First-principles data

Crystal & Symmetry & System & Theory & Remark & Result \\
\hline
perovskite IrO$_{3}$Sr & No. 62 & - & r²SCAN & - & weight fraction released as O$_{2}$ in the first step 4.2 % \\
CuF$_{8}$Ni & No. 12 & - & r²SCAN & the magnetic order is undecided & magnetization M 0.10 μ_B/atom \\
Cr$_{2}$Cu$_{5}$Ga$_{3}$ & No. 25 & - & r²SCAN & - & ρ$_{calc}$ 8.09 g/cm^3; E$_{hull}$ (compound itself excluded from the hull) 18 meV atom⁻¹; E$_{coh}$ per atom 3.59 eV atom⁻¹; DOS at E$_{F}$ 0.32 per eV per atom \\
V2O3 & Fddd & element: Li & r²SCAN & - & largest linear strain of the host on filling with lithium 2.8 %; gravimetric capacity when filled with Li 87 mAh/g \\
Hf$_{3}$Zn$_{11}$ & No. 71 & - & r²SCAN & - & G 58 GPa; E 150 GPa \\
Ni$_{2}$O$_{6}$W & No. 147 & - & r2SCAN+U & - & cell volume per atom 13.2 Å³ per atom \\
Al$_{2}$KO$_{6}$Ta & No. 12 & non-spin-polarized & r²SCAN & - & ρ$_{calc}$ 4.66 g/cm^3; E$_{coh}$ per atom 6.36 eV atom⁻¹ \\
N$_{5}$NbWZr & No. 14 & - & r²SCAN & - & cell volume per atom 13.2 Å³ per atom \\
chalcopyrite GeSb$_{2}$Zn & - & - & HSEsol & - & ΔE$_{f}$ -0.04 eV atom⁻¹ \\
Ba$_{2}$MoN$_{2}$ & No. 174 & - & r²SCAN & - & magnetization M 0.00 μ_B/atom \\
B$_{2}$Be$_{2}$H$_{4}$O$_{10}$Y$_{2}$ & No. 4 & - & r²SCAN & - & cell volume per atom 8.1 Å³ per atom \\
W2RhZn & P4/nmm & - & r²SCAN & - & ρ$_{calc}$ 15.07 g/cm^3; E$_{hull}$ (compound itself excluded from the hull) 54 meV atom⁻¹; DOS at E$_{F}$ 0.42 per eV per atom \\
Cu$_{5}$O$_{4}$Ru & No. 2 & - & r²SCAN & - & cell volume per atom 11.3 Å³ per atom \\
Ca$_{3}$InP$_{4}$Ru & No. 129 & - & r²SCAN & the magnetic order is undecided & magnetization M 0.03 μ_B/atom \\
Mg$_{2}$NiO$_{5}$Zn$_{2}$ & No. 166 & - & r2SCAN+U & - & spin-spiral energy gain over the lowest collinear state 1.1 meV per magnetic atom; twist rate of the spin spiral 257 ° per nm; spin-spiral period length 2π/q 14 angstrom; angular deviation δθ from collinearity for the nearest twisted spin pair in the magnetic spiral 77 degrees \\
MnO$_{5}$RhSe & No. 1 & - & r2SCAN+U+rVV10 & the magnetic order is undecided & site magnetic moment (max.) 4.25 μB; saturation magnetization 0.09 T; Fermi-level spin polarization magnitude 25 %; E(lowest non-FM order) − E(FM) -11 meV per magnetic atom \\
Sc3B4C & C2 & - & r²SCAN & - & ρ$_{calc}$ 3.72 g/cm^3; E$_{coh}$ per atom 6.34 eV atom⁻¹; DOS at E$_{F}$ 0.303 per eV per atom \\
antiperovskite Fe$_{3}$NZn & - & (111)-oriented surface & r²SCAN & - & electron work function 5.19 eV \\
FeIrSi & Pnma & - & r²SCAN & - & site magnetic moment (max.) 3.03 μB; saturation magnetization 0.86 T; Fermi-level spin polarization magnitude 24 %; E(lowest non-FM order) − E(FM) 49 meV per magnetic atom \\
Be$_{7}$Cu$_{20}$O$_{40}$Zn$_{3}$ & No. 119 & - & r²SCAN & - & cell volume per atom 9.1 Å³ per atom \\
Ag$_{2}$AlPd & No. 51 & - & r²SCAN & - & ΔE$_{f}$ -0.42 eV atom⁻¹ \\
FeGePdS$_{4}$Sn & No. 14 & - & r2SCAN+rVV10 & - & cell volume per atom 17.8 Å³ per atom \\
SrPdBi2 & Pmm2 & no spin & r²SCAN & - & cell volume per atom 29.8 Å³ per atom \\
CaMg$_{3}$Nb$_{5}$ & No. 129 & - & r²SCAN & - & ρ$_{calc}$ 4.96 g/cm^3; E$_{hull}$ (compound itself excluded from the hull) 50 meV atom⁻¹; E$_{coh}$ per atom 4.37 eV atom⁻¹; DOS at E$_{F}$ 0.98 per eV per atom \\
FeSeF7 & R3m & - & r2SCAN+U+rVV10 & the magnetic order is undecided & magnetization M 0.19 μ_B/atom \\
Mg$_{2}$S$_{5}$V$_{3}$ & No. 12 & - & r2SCAN, with HSE06's ε∞ & - & static dielectric constant 10.5 \\
BaY2WTe6 & P21/m & - & r²SCAN & - & cell volume per atom 36.7 Å³ per atom \\
MnO$_{2}$Zn & No. 122 & - & r2SCAN+U & - & ρ$_{calc}$ 5.05 g/cm^3; E$_{hull}$ (compound itself excluded from the hull) 15 meV atom⁻¹ \\
BiScTe$_{3}$ & No. 11 & - & r2SCAN+rVV10 & - & ρ$_{calc}$ 6.42 g/cm^3; E$_{hull}$ (compound itself excluded from the hull) 26 meV atom⁻¹; E$_{coh}$ per atom 3.68 eV atom⁻¹ \\
Al$_{2}$As$_{4}$SnZn & No. 121 & - & r²SCAN & - & calculated energy gap 1.27 eV \\
BeN$_{2}$Sn$_{2}$ & No. 115 & - & r2SCAN+rVV10 & - & calculated lowest direct bandgap 1.24 eV \\
BaSr7Ti4Tc4O24 & Pmmm & - & r²SCAN & - & site magnetic moment (max.) 1.43 μB; saturation magnetization 0.00 T; E(lowest non-FM order) − E(FM) -401 meV per magnetic atom \\